compound & space group & system & functional & remark & result \\
\hline
ScFe2Pt9 & P4/mmm & Co substituting for Pt (site 4 of 4), 2.78% Co & DFT (PBEsol) & not the ground state & density of electronic states g(E) within roughly 0.4 eV on either side of the Fermi level 0.899 states/eV per atom; degree of spin polarisation around E$_{F}$ -22.75 %; net spin magnetization integrated over the cell 36.94 μ_B; largest on-site spin moment 3.325 μ_B \\
W2Ru5Ir & I4/mmm & neutral Ru-on-W antisite, 32-atom cell & SOGGA & - & density of electronic states g(E) within roughly 0.4 eV on either side of the Fermi level 0.853 states/eV per atom \\
Mg$_{8}$Pd$_{2}$Sn$_{3}$ & Cmmm, #65 & - & hybrid DFT (HSE06) & - & density of electronic states g(E) within roughly 0.4 eV on either side of the Fermi level 0.266 states/eV per atom \\
Pt$_{3}$B & P222$_{1}$, #17 & - & vdW-DF2 & - & density of electronic states g(E) within roughly 0.4 eV on either side of the Fermi level 0.466 states/eV per atom \\
ordered PtS$_{0.25}$Se$_{0.75}$Te & Pm, #6 & point defect Pt$_{Te}^{0}$ (site 3 of 4), simulation box of 24 atoms & rev-vdW-DF2 & - & density of electronic states g(E) within roughly 0.4 eV on either side of the Fermi level 0.323 states/eV per atom \\
In6GaBi & P4/mmm & - & DFT (PBEsol) & - & density of electronic states g(E) within roughly 0.4 eV on either side of the Fermi level 0.457 states/eV per atom \\
NiOsAl$_{4}$B$_{4}$ & P4/m, #83 & - & hybrid DFT (HSE06) & - & density of electronic states g(E) within roughly 0.4 eV on either side of the Fermi level 0.156 states/eV per atom \\
ordered Sn$_{0.125}$Ge$_{0.875}$ & C2/m, #12 & point defect Ge$_{Sn}^{0}$, simulation box of 32 atoms & GFN1-xTB (tight binding) & - & density of electronic states g(E) within roughly 0.4 eV on either side of the Fermi level 0.067 states/eV per atom \\